Computed values

formula	space group	system	method	remark	result	expt.
Ni4O5	I4/m, no. 87	-	DFT-r2SCAN	-	formation energy from the elements -1.04 eV/atom	-
Be5Sb2SiTe4	P-4m2	-	r2SCAN+rVV10	-	modulus of rigidity 43 GPa; Young's modulus E 105 GPa	-
Sn2Ca6NH	Fm-3m, no. 225	temperature: 600, bands: hse06, carriers: holes, doping: 19	strained cells' levels (r2SCAN, without spin-orbit coupling)	-	deformation potential E_def of the valence band 4.4 eV	-
Sc4Y2SiS5	C2/m, no. 12	-	DFT-PBEsol	-	formation energy from the elements -1.84 eV/atom	-
InCa3O4	Pm-3m, no. 221	-	DFT-PBEsol	-	modulus of rigidity 61 GPa; Young's modulus E 157 GPa	-
Cs2TiSnW2O16As2	Pm, no. 6	-	DFT-r2SCAN	-	formation energy from the elements -2.11 eV/atom	-
HgZn2PdO4	P2/m	-	DFT-r2SCAN	-	modulus of rigidity 14 GPa; Young's modulus E 37 GPa	-
SnWO4	Pnna	temperature: 300	r2SCAN+U	-	largest principal value of the r2SCAN+U BTE lattice thermal conductivity tensor at 300 K 2.13 W/(m K); directionally averaged isotopically pure lattice thermal conductivity κ_lat at 300 K from the Boltzmann transport equation with r²SCAN+U 1.92 W/(m K); 4-phonon to total scattering rate ratio τ_4ph⁻¹/τ_tot⁻¹ for heat-carrying modes (phonon BTE, r2SCAN+U, 300 K) 21.2 %; thermal-conductivity-weighted median phonon mean free path Λ_50 at 300 K (Boltzmann transport, r2SCAN with Hubbard U) 2.0 nm; κ_L along a at 300 K (BTE, r2SCAN+U) 2.13 W/(m K); lattice contribution to the thermal conductivity along b at 300 K (Peierls–Boltzmann equation, r2SCAN with a Hubbard U correction) 1.88 W/(m K)	-
SnNH3IF	P1, no. 1	-	rev-vdW-DF2	-	volume 17.4 Å³ per atom	-
wurtzite AlSb	-	temperature: 300	Boltzmann equation in r2SCAN	-	directionally averaged lattice thermal conductivity κ_L at 300 K from the r2SCAN phonon BTE 50.59 W/(m K); lattice thermal conductivity along the least conductive direction at 300 K (BTE, r2SCAN) 48.90 W/(m K); ratio of largest to smallest principal lattice thermal conductivity at 300 K from the phonon Boltzmann equation at the r²SCAN level 1.05; r2SCAN BTE mode-averaged phonon linewidth normalized by frequency at 300 K 0.18 %; ratio of coherence conductivity κ_c to total lattice thermal conductivity κ_L at 300 K (BTE with the r2SCAN functional) 0.03 %	AlSb (F-43m): thermal conductivity 60 W/(m K) (298 K, undoped)
TeO2	P3_221, no. 154	-	DFT-r2SCAN	-	formation energy from the elements -0.92 eV/atom	TeO2 (P41212): formation enthalpy -77.1 kcal/mol, or -1.11 eV/atom (298 K)
TiAlYBaO6	Pc, no. 7	-	MS2	-	magnetic moment per atom 0.00 Bohr magnetons per atom	-
AuTlS (010) surface	Pmma, no. 51	-	DFT-r2SCAN	may be polar	γ_surf 0.52 J/m2	-
TiGe7O16	Fmmm, no. 69	-	DFT-HSE06	-	calculated bandgap 3.75 eV	-
VPtO4	C2/m, no. 12	-	r2SCAN+U	-	volumetric mass density 6.52 g/cm³; energy above the convex hull of competing phases 126 meV per atom	-
Ho3NbO7	P21/c	-	DFT-PBEsol	4f levels left out	calculated bandgap 2.76 eV	-